Calculated properties

[r2SCAN on HSE06 geometries] alpha-aluminum(III) oxide in R-3c, F_O–V_Al, charge -1, spin 1/2, about C1 symmetry, nucleus: O with 4 Al at 1.86 to 2.08 Å, 2.3 Å from the atom with the most spin: ¹⁷O NQCC = 3.16 MHz, net unpaired spin inside the atomic Voronoi polyhedron = 0.128 electrons
[r2SCAN on HSE06 geometries] baddeleyite-type hafnium(IV) oxide, Au_i, charge 0, spin 1/2, about C1 symmetry, nucleus: O with 4 Hf at 2.06 to 2.46 Å and 1 Au at 2.35 Å, 2.35 Å from the atom with the most spin (remark: this charge is never the stable one): ¹⁷O NQCC = -1.37 MHz, net unpaired spin inside the atomic Voronoi polyhedron = 0.083 electrons
[HSE06 hybrid DFT] α-quartz silicon(IV) oxide, C_Si–Cu_i, charge 0, spin 1/2, about C2 symmetry, nucleus: O with 1 C at 1.28 Å and 1 Si at 1.67 Å, 2.82 Å from the atom with the most spin, mean of 2 alike (remark: the sign means little, as η is near 1): ¹⁷O NQCC = -7.50 MHz, quadrupolar asymmetry parameter ηQ = 0.91
[r2SCAN on HSE06 geometries] InGaZnO4 in P2/m, N on O's site next to a vacancy of In, Ga and Zn ordered in rows, charge 0, spin 1, on the In site with 6 O at a mean 2.19 Å and the O site with 1 Ga and 3 In at a mean 2.15 Å, about C1 symmetry, nucleus: O with 1 Zn at 2.02 Å and 3 In at 2.13 to 2.17 Å, 2.97 Å from the atom with the most spin: ¹⁷O NQCC = 0.76 MHz, net unpaired spin inside the atomic Voronoi polyhedron = 0.034 electrons
[DD-PBE0 on HSE06 geometries] wurtzite ZnO in P63mc, Au on Zn's site, charge 0, spin 1/2, about Cs symmetry, nucleus: O with 4 Zn at 1.98 Å, 3.23 Å from the atom with the most spin: ¹⁷O NQCC = -0.46 MHz, net unpaired spin inside the atomic Voronoi polyhedron = 0.009 electrons